DFT results

| Formula | System | Method | Remark | Result |
|---|---|---|---|---|
| OH-terminated a-Al$_{2}$O$_{3}$ (7.2 groups/nm²) following O–H* + Ru(tmm)(CO)$_{3}$(g) → O–Ru(CO)$_{3}$(tmm·H)* | reaction Ru(CO)3(tmm·H)* + H2 → Ru(CO)2(tmm·H)(H2)* + CO, 1.11 nm² cell, gas at 10 Pa | transition-state theory on optB88-vdW//r²SCAN+rVV10 | not checked against measurements; one patch of a glass that a learned potential made; the precursor's own reaction is doubtful; the slab has a lower form; with estimated vibrations | Arrhenius activation energy of desorption of the gaseous product (250 °C) 0.24 eV; log10 of the rate constant of desorption of the gaseous product in s⁻¹ (250 °C) 11.1 |
| β-Si$_{3}$N$_{4}$(0001) surface with OH and NH densities of 6.0 and 6.0 nm⁻², respectively | reaction O-H* + Ru(EtCp)(dmpd) → O-Ru(EtCp)* + Hdmpd (Ru(EtCp)(dmpd) = (2,4-dimethylpentadienyl)(ethylcyclopentadienyl)ruthenium), 1.50 nm² cell, gas at 10 Pa | transition-state theory on rev-vdW-DF2//r²SCAN+rVV10 | not checked against measurements; the slab has a lower form | Arrhenius activation energy of desorption of the gaseous product (250 °C) 1.35 eV; log10 of the rate constant of desorption of the gaseous product in s⁻¹ (250 °C) 7.9 |
| (101)-oriented α-cristobalite SiO$_{2}$ capped with 4.9 Cl atoms per nm² of surface | reaction Cl* + aniline → NHPh* + HCl, 1.63 nm² cell, gas at 10 Pa | transition-state theory on optB88-vdW//r²SCAN+rVV10 | not checked against measurements | Arrhenius activation energy of desorption of the gaseous product (250 °C) 0.27 eV; log10 of the rate constant of desorption of the gaseous product in s⁻¹ (250 °C) 12.4 |
| amorphous HfO2 with 6.7 OH per nm² | reaction O-H* + SiMe3(NHSiMe3) → O-SiMe3* + SiMe3(NH2) (SiMe3(NHSiMe3) = hexamethyldisilazane), 1.19 nm² cell, gas at 10 Pa | transition-state theory on r²SCAN+rVV10 | not checked against measurements; one patch of a glass that a learned potential made | Arrhenius activation energy of desorption of the gaseous product (250 °C) 0.83 eV; log10 of the prefactor of desorption of the gaseous product in s⁻¹ (250 °C) 19.0; log10 of the rate constant of desorption of the gaseous product in s⁻¹ (250 °C) 11.0 |
| amorphous Ta$_{2}$O$_{5}$ with 4.7 OH per 100 Å² of surface | reaction O-H* + MoOCl4 → O-MoOCl3* + HCl, 1.27 nm² cell, gas at 10 Pa | transition-state theory on ωB97M-V//r²SCAN+rVV10 | not checked against measurements; one patch of a glass that a learned potential made; other bonds change too; the slab has a lower form | Arrhenius activation energy of desorption of the gaseous product (250 °C) 0.35 eV; log10 of the rate constant of desorption of the gaseous product in s⁻¹ (250 °C) 11.6 |